rutile (TiO2), Rh replacing Ti (RhTi), charge +2, spin 3/2, about C2 symmetry, nucleus: O with 1 Rh at 1.95 Å and 2 Ti at 1.96 to 1.99 Å, 1.95 Å from the atom with the most spin, mean of 2 alike by DFT-HSE06 (remark: the ground state is unsure) -> principal component of A(¹⁷O) with the smallest absolute value -2.71 MHz, intermediate-magnitude principal value of the ¹⁷O hyperfine tensor 5.09 MHz, ¹⁷O principal hyperfine coupling constant (largest in magnitude) -9.11 MHz, core-polarisation term of the isotropic ¹⁷O HFCC 4.81 MHz
monoclinic ZrO2 (P21/c), Y on Zr's site next to interstitial H, charge +1, spin 1/2, about C1 symmetry, nucleus: O with 3 Zr at 2.14 to 2.17 Å and 1 O at 2.31 Å, 2.31 Å from the atom with the most spin by DFT-HSE06 (remark: a lower, rearranged state exists) -> principal component of A(¹⁷O) with the smallest absolute value 10.5 MHz, intermediate-magnitude principal value of the ¹⁷O hyperfine tensor 11.5 MHz, ¹⁷O principal hyperfine coupling constant (largest in magnitude) -196 MHz, core-polarisation term of the isotropic ¹⁷O HFCC 59.4 MHz